We ran an optimally tuned hybrid on Na7O2Cl3 (I4/mmm) and found that its calculated band-gap energy is 5.2 eV.
We ran r2SCAN meta-GGA on the (012) surface of orthorhombic Ir<sub>2</sub>Si (Pnma, no. 62) and found that its vacuum work function is 5.1 eV.
We ran DFT (PBE) on the (011) surface of MnP-type WP (Pnma, no. 62) and found that its vacuum work function is 4.9 eV.
When hexagonal CaCuAs (P-6m2, no. 187) is calculated with r2SCAN meta-GGA, the atomic volume is 20 Å^3/atom.
When the (110) surface of La3Bi (Pm-3m) is calculated with DFT (PBE), the E<sub>surf</sub> is 0.8 J/m².
We ran r2SCAN meta-GGA on tetragonal MnCu<sub>5</sub>Be<sub>2</sub> (P4/mmm, no. 123) and found that its density ρ is 7.40 g/cc, its decomposition energy (negative if stable) is 35 meV/atom, its E<sub>coh</sub> is 3.84 eV/atom and its density of states at the Fermi energy is 0.30 per eV per atom.
We ran DFT (PBE) on the (001) surface of tetragonal RbLiIr<sub>4</sub>B<sub>4</sub> (P4/mmm, no. 123) and found that its E<sub>surf</sub> is 0.3 J/m².
When orthorhombic Mg<sub>3</sub>PN (Pnma, no. 62) is calculated with r2SCAN meta-GGA, the magnetic moment is 0.0 μB/atom.
We ran r2SCAN meta-GGA on the (001) surface of tetragonal Ir<sub>5</sub>In<sub>2</sub>Ga<sub>4</sub> (I4/mmm, no. 139) and found that its vacuum work function is 4.8 eV.
When H|Si2Ge1|F at −2.3% strain with 15×10¹² electrons per cm² is calculated with LDA (rigid bands), the Stark-effect gap shift ΔE<sub>g</sub> is -95 meV.
We ran r2SCAN meta-GGA on trigonal Co<sub>2</sub>NiGa<sub>3</sub> (P-3m1, no. 164) and found that its decomposition energy (negative if stable) is 22 meV/atom and its density of states at the Fermi energy is 0.31 per eV per atom.
When the (10-10) surface of hexagonal LaCu<sub>3</sub>Zn<sub>2</sub> (P6/mmm, no. 191) is calculated with r2SCAN meta-GGA, the E<sub>surf</sub> is 1.1 J/m².
When tetragonal LaBiO<sub>3</sub> (P4/nmm, no. 129) is calculated with r2SCAN+D4, the atomic volume is 17 Å^3/atom.
When the (01-12) surface of trigonal CeZrOs<sub>4</sub> (P-3m1, no. 164) is calculated with DFT (PBE), the E<sub>surf</sub> is 2.1 J/m².
We ran r2SCAN meta-GGA on rhombohedral KNaSc<sub>2</sub>O<sub>4</sub> (R-3m, no. 166) and found that its calculated band-gap energy is 4.3 eV.
When the (010) surface of orthorhombic CaAg (Cmcm, no. 63) is calculated with r2SCAN meta-GGA, the vacuum work function is 2.6 eV.